DFT results

Ga/F co-substituted polar orthorhombic ZrO2, Ga at 6.25% of the cation sublattice and F at 3.12% of the anion sublattice, relaxed lattice parameters and positions (zero stress), one Zr30Ga2O62F2 SQS, no configurational averaging by HSE06 => ε_r^S (static, mean) 24.7, ε_a at fixed strain (static, long axis) 20.5, static dielectric constant along b at fixed strain 26.5, low-frequency dielectric constant along [001], the polar axis, at constant strain 27.2
amorphous In-Ga-Zn oxide (In:Ga:Zn = 2:1:2), O atom (bonded to 4 In at 2.08 to 2.46 Å), defect-free, quenched sample 1 by LAK on r²SCAN geometries (remark: such values missed their lab check; a learned potential made the glass) => ¹⁷O QCC (C_Q) -3.02 MHz
BuSH adsorbed on bare W(110), adsorbed as the whole molecule, 0.88 per square nanometre by r²SCAN+rVV10 (remark: at best metastable, as a reacted form is lower in r2SCAN+rVV10) => sum of the net atomic Bader charges over the adsorbate -0.22 e, work function shift upon adsorption -1.04 eV
gas-phase reaction AuCl(CNMe) → AuCl + CNMe, CNMe: methyl isocyanide by a collision-limit estimate on PBE0-D3(BJ) (remark: not checked against measurements) => upper-bound log10 k(p→∞) at 200 °C, with k in s⁻¹ -12.2, upper-bound log10 k(p→∞) at 300 °C, with k in s⁻¹ -6.9, upper-bound log10 k(p→∞) at 400 °C, with k in s⁻¹ -3.2
vacancy-compensated N-doped tetragonal HfO2 (P42/nmc), with N on 3.12% of anion sites and vacancies on 1.56% of O sites, Hf32O61N2 supercell, zero stress by r²SCAN+rVV10 (remark: the tetragonal cell is distorted, and is tetragonal only on average; the atoms moved further after the cell was relaxed, which leaves some stress) => mean Born dynamical charge of Hf 5.23 e, mean Born dynamical charge of O -2.64 e, mean Born dynamical charge of N -3.22 e
amorphous In-Zn oxide (In:Zn = 1:3), O atom (bonded to 4 Zn; 2.62 Å from the defect) at interstitial H (charge -1; as H on metal; nearest metals Zn at 1.7 Å, Zn at 1.7 Å, In at 2.6 Å, Zn at 2.8 Å and Zn at 3.0 Å) by LAK on r²SCAN geometries (remark: such values missed their lab check; a learned potential made the glass; usually not the lowest form at this charge; includes a lasting rearrangement of the glass) => ¹⁷O QCC (C_Q) 2.92 MHz
HCO_ads → CH_ads + O_ads step on the Ru/Si-terminated surface of CsCl-type RuSi(110) by harmonic transition-state theory on r²SCAN+rVV10//rev-vdW-DF2 (remark: the same calculation in rev-vdW-DF2 missed its lab check on barriers) => log10 of the forward rate coefficient in s⁻¹ at 200 °C 2.6, log10 of the forward rate coefficient in s⁻¹ at 300 °C 4.3, log10 of the forward rate coefficient in s⁻¹ at 400 °C 5.5, common logarithm of the rate constant of the back reaction in s⁻¹ per site, at 300 °C and unit coverages -0.3
amorphous oxide with a metal composition of In:Ga:Zn = 3:1:1, O atom (neighbours Zn at 1.95 Å (which has 4 O), Zn at 1.96 Å (4 O), Zn at 1.97 Å (4 O), In at 2.11 Å (6 O); 2.91 Å from the defect) at an O vacancy holding one H (charge +1; as H on metal; the missing O was bonded to 2 In and 2 Zn; nearest metals Zn at 1.8 Å, In at 2.2 Å, Zn at 2.6 Å, In at 3.1 Å and Ga at 3.1 Å) by HSE06 on r²SCAN geometries (remark: such values missed their lab check; a learned potential made the glass) => ¹⁷O QCC (C_Q) 3.01 MHz, EFG asymmetry parameter η 0.31